DFT results

## Ni3Sn-type Mn3Sn
DFT (r2SCAN) results
magnetic moment per atom: 2.80 μB/atom

## rhombohedral FeRu2Al in R-3m
DFT (r2SCAN) results
magnetic moment per atom: 0.00 μB/atom

## trigonal Co5Pd in P-3m1
DFT-PBEsol results
magnetic moment per atom: 1.44 μB/atom

## monoclinic MnV2S6 in C2/m
r²SCAN+D3(BJ) results
magnetic moment per atom: 0.56 μB/atom

## cubic MnCo in Pm-3m, +3.6% biaxial strain in the (110) plane, other dimensions held
DFT-PBEsol results
magnetic moment per atom: 2.02 μB/atom

## cubic TaRuFe4 in F-43m
WC results
magnetic moment per atom: 1.37 μB/atom

## monoclinic FeTe5 in C2/m
PBEsol+SOC results
magnetic moment per atom: 0.15 μB/atom

## tetragonal CoNi5Mg2C2 in I4/mmm
DFT (r2SCAN) results
magnetic moment per atom: 0.21 μB/atom